## Ta$_{10}$Ga$_6$C (P-31m), (0001) facet, a half-occupied layer of Ta termination above Ta$_3$Ga$_3$
DFT (r2SCAN) results
surface energy per unit area: 2.4 J/m²

## Sc$_5$BSe$_4$ (I4/m), (001) facet, Sc$_5$BSe$_4$ termination above Sc$_5$BSe$_4$
DFT (r2SCAN) results
surface energy per unit area: 0.6 J/m²

## Ba2Nb2O7 (Cmc21), (010) surface, ending in O over BaO
DFT (r2SCAN) results
surface energy per unit area: 0.3 J/m²

## MoN$_2$ (P6$_3$/mmc), (10-10) facet, Mo termination above 4 N
DFT (r2SCAN) results
surface energy per unit area: 3.1 J/m²

## TiO (P-62m), (10-10) surface, ending in O over Ti
DFT (r2SCAN) results
surface energy per unit area: 2.2 J/m²

## Mn(OH)Cl (Pnma), (101) facet, Cl termination above Cl and H
r²SCAN+U+rVV10 results
surface energy per unit area: 0.5 J/m²

## Mn(SO$_4$)$_2$ (C2/m), (010) facet, 2 O termination above MnS$_2$O$_4$
r²SCAN+U+rVV10 results
surface energy per unit area: 0.1 J/m²

## AgPtGaO$_4$ (Imma), (101) facet, a half-occupied layer of Ga termination above Ag
DFT (r2SCAN) results
surface energy per unit area: 1.4 J/m²

## fresnoite-type Rb$_2$V$_3$O$_8$, (100) facet, O termination above Rb
r²SCAN+U results
surface energy per unit area: 0.6 J/m²

## HfGe$_2$O$_6$ (C2/c), (100) facet, O termination above Ge, O and O
DFT (r2SCAN) results
surface energy per unit area: 0.9 J/m²

## NiMn$_2$O$_6$ (P-31m), (10-10) facet, MnO$_2$ termination above NiO$_2$
DFT (r2SCAN) results
surface energy per unit area: 0.7 J/m²

## Cs$_2$V$_5$O$_{13}$ (I4mm), (110) facet, O termination above O, a half-occupied layer of Cs, V and 2 O
r²SCAN+U results
surface energy per unit area: 0.5 J/m²

## LaScGa$_2$Al$_2$ (P-3m1), (10-10) facet, GaAl termination above LaSc
DFT (r2SCAN) results
surface energy per unit area: 1.3 J/m²

## Mo$_3$CoB$_3$ (Cmcm), (130) facet, 2 B termination above Mo$_2$B
DFT (r2SCAN) results
surface energy per unit area: 3.1 J/m²

## GdNbO4 (C2/c), (11-1) surface, ending in O over Gd
DFT (r2SCAN) results
surface energy per unit area: 1.2 J/m²

## Hf2Al3 (Fdd2), (010) surface, ending in Al over Hf
DFT (r2SCAN) results
surface energy per unit area: 2.2 J/m²

## HoTi$_2$Ga$_4$ (I4/mmm), (100) facet, 2 Ga termination above HoTi$_2$
DFT (r2SCAN) results
surface energy per unit area: 1.7 J/m²

## Ca3Zn (Cmcm), (001) surface, ending in Ca over CaZn
DFT (r2SCAN) results
surface energy per unit area: 0.5 J/m²

## SrGa2O4 (P21/c), (010) surface, ending in O over 2 O
DFT (r2SCAN) results
surface energy per unit area: 1.3 J/m²

## Nd$_2$TeS$_2$ (P-3m1), (01-11) facet, S termination above Nd
r²SCAN+rVV10 results
surface energy per unit area: 0.6 J/m²

## CaNb$_2$O$_6$ (C2/m), (001) facet, a half-occupied layer of Ca termination above O
DFT (r2SCAN) results
surface energy per unit area: 1.0 J/m²

## wollastonite-type CaGeO$_3$, (001) facet, O termination above Ca and GeO
DFT (r2SCAN) results
surface energy per unit area: 0.7 J/m²

## BiCu3S3 (P212121), (010) surface, ending in CuS over Cu
DFT (r2SCAN) results
surface energy per unit area: 0.4 J/m²

## VOs (Pm-3m), (110) facet, VOs termination above VOs
DFT (r2SCAN) results
surface energy per unit area: 2.9 J/m²

## Cd4Te3Se (P-43m), (210) surface, ending in half a plane of TeSe over Cd
r²SCAN+rVV10 results
surface energy per unit area: 0.6 J/m²

## Ba$_3$Al$_2$N$_4$ (Pnna), (011) facet, a half-occupied layer of N termination above a half-occupied layer of Al, a half-occupied layer of N and Ba
DFT (r2SCAN) results
surface energy per unit area: 1.0 J/m²

## MgAl$_2$S$_4$ (R-3m), (0001) facet, S termination above Al
r²SCAN+rVV10 results
surface energy per unit area: 0.1 J/m²

## BaMg$_4$Zn (Pmma), (100) facet, a half-occupied layer of Mg termination above Mg and BaMgZn
DFT (r2SCAN) results
surface energy per unit area: 0.8 J/m²

## In$_4$Se$_3$S$_2$ (C2/m), (100) facet, In termination above Se
r²SCAN+rVV10 results
surface energy per unit area: 0.3 J/m²

## Pd$_3$Pt$_2$Ag (P4/mmm), (100) facet, a half-occupied layer of Pt$_2$Ag termination above 3 Pd
DFT (r2SCAN) results
surface energy per unit area: 1.7 J/m²

## In$_2$F$_3$ (C2/m), (110) facet, F termination above In
DFT (r2SCAN) results
surface energy per unit area: 0.2 J/m²

## GeSb$_4$Te$_4$ (P-3m1), (10-11) facet, Te termination above Sb and Te
r²SCAN+rVV10 results
surface energy per unit area: 0.5 J/m²